When Au₃GaBi₂ (Imm2, orthorhombic) is calculated with DFT-r2SCAN, the plasma frequency ωp is 6.40 eV, the RMS Fermi velocity is 9.64 ×10⁵ m/s, the ρ·λ is 12.1 ×10⁻¹⁶ Ω m², the lowest plasma frequency ωp is 5.82 eV, the ωp,max is 6.77 eV and the resistivity–mean free path product along the best axis is 11.0 ×10⁻¹⁶ Ω m².

When Nb₄N₅ (I4/m, tetragonal) is calculated with DFT-r2SCAN, the DOS at the Fermi level is 0.20 per eV per atom.

We ran DFT-r2SCAN on PdAu₁₄As (Amm2, orthorhombic) and found that its Pd 4d orbital occupancy per atom is 9.4, its occupied Pd 4d band center relative to the Fermi level is -2.25 eV, its Au 5d orbital occupancy per atom is 9.7, its occupied Au 5d band center relative to the Fermi level is -4.26 eV, its As 4s orbital occupancy per atom is 1.9 and its occupied As 4s band center relative to the Fermi level is -10.86 eV.

When Ba2Ca2Mg (I4/mmm) is calculated with DFT-r2SCAN, the Ba-5d N(EF) per eV per Ba atom is 1.02 and the Ca-3d N(EF) per eV per Ca atom is 0.53.

We ran r2SCAN shifted to the HSE06 gap on NaIn(SeO₄)₂ (C2/m, monoclinic) and found that its refractive index at 589 nm for light polarized at 14° to a is 1.71, its refractive index along the b axis at 589 nm is 1.72 and its refractive index (589 nm, 13° from c) is 1.76.

We ran DFT-r2SCAN on BiInSbO₆ (P4₂nm, tetragonal) and found that its Sb–O nearest-neighbor distance is 2.00 Å, its In–O nearest-neighbor distance is 2.15 Å and its Bi–O nearest-neighbor distance is 2.20 Å.

When Rh₅PtZn₆ (Cmmm, orthorhombic) is calculated with DFT-r2SCAN, the plasma frequency ωp is 6.29 eV, the RMS Fermi velocity is 7.15 ×10⁵ m/s, the ρ·λ is 9.26 ×10⁻¹⁶ Ω m², the lowest plasma frequency ωp is 6.07 eV, the ωp,max is 6.62 eV and the resistivity–mean free path product along the best axis is 8.50 ×10⁻¹⁶ Ω m².

When C₁₂H₈Br₂MnN₄ (Pnnm, orthorhombic) is calculated with r2SCAN+rVV10, the θCW is -21 K.

We ran DFT-r2SCAN on Sr₃CdTa₂O₉ (C2, monoclinic) and found that its Cd 4d orbital occupancy per atom is 9.9, its Cd 4d-band center vs. VBM (occupied states) is -6.13 eV, its Ta 5d orbital occupancy per atom is 2.4, its Ta 5d-band center vs. VBM (occupied states) is -3.44 eV, its O 2p orbital occupancy per atom is 5.1 and its O 2p-band center vs. VBM (occupied states) is -1.99 eV.

We ran DFT-r2SCAN on LaMgSi (P4/nmm) and found that its La 5d orbital occupancy per atom is 2.3, its occupied La 5d band center relative to the Fermi level is -2.11 eV, its La 4f orbital occupancy per atom is 0.1, its occupied La 4f band center relative to the Fermi level is -1.73 eV, its Si 3p orbital occupancy per atom is 3.6 and its occupied Si 3p band center relative to the Fermi level is -2.51 eV.

When SrRh₄As₁₂ (Im3̄, cubic) is calculated with DFT-r2SCAN, the Rh–As nearest-neighbor distance is 2.48 Å and the Sr–As nearest-neighbor distance is 3.27 Å.

When Mg₈Au₂In₃ (Cmmm, orthorhombic) is calculated with DFT-r2SCAN (remark: metallic, and in good metals electrons carry most of the heat), the bulk modulus divided by modulus of rigidity is 2.25, the speed of sound (longitudinal) is 3.88 km s⁻¹, the transverse acoustic velocity is 2.05 km s⁻¹, the Debye-averaged speed of sound is 2.29 km s⁻¹, the characteristic Debye temperature Θ is 240 K and the κL,min is 0.55 W m⁻¹ K⁻¹.

We ran DFT-r2SCAN on Na₂RaSn (Pmmn, orthorhombic) and found that its CIELAB lightness L* is 77, its CIELAB a* is -1, its CIELAB b* is 3 and its C* (CIELAB color) is 3.

When ZnAu₂(CN)₈·8H₂O (P1̄, triclinic) is calculated with r2SCAN+rVV10, the E_f is -0.37 eV/atom.

When Fe₄Pt₅Ag (P4/mmm, tetragonal) is calculated with DFT-r2SCAN, the net magnetization is 1.18 T and the electron spin polarisation at εF is -53 %.

We ran DFT-r2SCAN on TiSnBi (Fddd, orthorhombic) and found that its EFG Vzz (Bi) is -53.2 ×10²¹ V/m², its bismuth electric field gradient (EFG) asymmetry parameter is 0.58, its magnitude of the Bi quadrupole coupling constant is 543 MHz and its highest pure quadrupole resonance frequency of bismuth is 88.0 MHz.

When Na₂UHf₂Te₆ (C2/m, monoclinic) is calculated with r2SCAN+rVV10, the atomic volume is 31.0 A^3/atom.

When CsGdSeS (P6̄m2, hexagonal) is calculated with r2SCAN+rVV10, the energy above the ground-state hull is 4 meV atom⁻¹, the cohesive energy is 4.78 eV/atom and the density is 5.40 g/cm3.

We ran r2SCAN+rVV10 on Rb₂KGaBi₂ (Ibam, orthorhombic) and found that its EFG Vzz (Rb) is -4.68 ×10²¹ V/m², its rubidium electric field gradient (EFG) asymmetry parameter is 0.32, its magnitude of the Rb quadrupole coupling constant is 15.1 MHz, its highest pure quadrupole resonance frequency of rubidium is 7.68 MHz, its EFG Vzz (K) is 2.24 ×10²¹ V/m² and its potassium electric field gradient (EFG) asymmetry parameter is 0.82.

When Ca₄PdAg₃ (P4/mmm, tetragonal) is calculated with DFT-r2SCAN, the Pd 4d orbital occupancy per atom is 9.7, the occupied Pd 4d band center relative to the Fermi level is -2.81 eV, the Ag 4d orbital occupancy per atom is 9.9 and the occupied Ag 4d band center relative to the Fermi level is -5.08 eV.

We ran DFT-r2SCAN on Rh₂CuGa (Fm3̄m, cubic) and found that its average Rh Bader charge is -0.44 e, its average Cu Bader charge is 0.24 e and its average Ga Bader charge is 0.64 e.

When Rb₂LaPuSe₄ (P2/m, monoclinic) is calculated with r2SCAN+rVV10, the spin splitting between the valence band edges is 1.14 eV and the CBM offset between the two spin channels is 0.81 eV.

We ran r2SCAN+U on SrCoCmSbO₆ (Cm, monoclinic) and found that its abs(m_spin) on Co (SOC) is 2.61 μB and its magnitude of the Cm spin magnetic moment with spin-orbit coupling is 6.25 μB.

When Pd2ZnSi (Cmcm) is calculated with DFT-r2SCAN, the bulk modulus B0 is 150 GPa.